Simulation summary

With HSE06 hybrid DFT, we obtain for Mo2CrTaN4 (#164) an elastic constant C33 of 791.4 GPa, an elastic constant C44 of 235.7 GPa, a Poisson's ratio (Hill average) of 0.221, a longitudinal speed of sound in a polycrystal of 8.045 km/s, a transverse speed of sound in a polycrystal of 4.812 km/s and an elastic Debye temperature of 745.4 K.
With GGA-PBEsol, we obtain for Y5Cu4Al (#123) (same cell size and shape as Sc5Cu4Al) an elastic constant C33 of 192.7 GPa, an elastic constant C44 of 73.31 GPa, a Poisson's ratio (Hill average) of 0.348, a longitudinal speed of sound in a polycrystal of 5.576 km/s, a transverse speed of sound in a polycrystal of 2.695 km/s and an elastic Debye temperature of 350.5 K.
With r2SCAN meta-GGA, we obtain for BaYRe4P4 (#123) (at 3 GPa) an elastic constant C33 of 155.1 GPa, an elastic constant C44 of 48.45 GPa, a Poisson's ratio (Hill average) of 0.312, a longitudinal speed of sound in a polycrystal of 4.525 km/s, a transverse speed of sound in a polycrystal of 2.367 km/s and an elastic Debye temperature of 300.1 K.
Calculations on Ti2Se (#194) with GGA-PBEsol yield an elastic constant C33 of 265.1 GPa, an elastic constant C44 of 93.67 GPa, a Poisson's ratio (Hill average) of 0.255, a longitudinal speed of sound in a polycrystal of 6.183 km/s, a transverse speed of sound in a polycrystal of 3.548 km/s and an elastic Debye temperature of 456.8 K.